At the r²SCAN level, P substituting for Si at the coincidence interface of tetragonal WSi2(110) with Ta-terminated WC-type TaN(0001) (most stable site, one solute atom per 0.71 nm², matched at 4:9 surface cells, rotated by 0.2°, TaN strained by 3.1% and 2.3%) (remark: an idealized interface, with no sites tried inside the TaN) shows a shortest P-W distance from the solute of 2.44 Å, a shortest P-Ta distance from the solute of 2.47 Å, a shortest P-Si distance from the solute of 2.50 Å, a Bader partial charge of the P impurity atom of -1.01 e and a Voronoi volume of the P solute of 13.3 Å3.